Calculated properties

Calculations on a (010) surface slab of Rb₂AgNbS₄ (about 14 Å thick, with Te for the outermost S) with HSE06 yield a theoretical lowest direct bandgap of 2.004 eV.
With LDA, we obtain for Au substituting for In in corundum-type In2O3 (space group R-3c) (3.57% Au) (remark: doubtful: the moment doesn't fit the electron count, so bands are partly filled on this k-mesh) a theoretical largest energy gap near the Fermi level of 1.123 eV and a theoretical gap between the highest occupied and lowest unoccupied levels of 0.000 eV. Experiment gives undoped In2O3 (corundum type, R-3c) a band gap of 3.0 eV (approximate).
Calculations on Hf6Si2P (space group P-62m) with PET-OMat-S (machine-learned potential) yield a lowest optical phonon frequency at Γ (imaginary shown as negative) of 88.61 cm-1.
Calculations on the (001) facet of tetragonal LiLuF₄ (10.5 Å film) with PBEsol yield a surface energy σ of 0.7 J/m².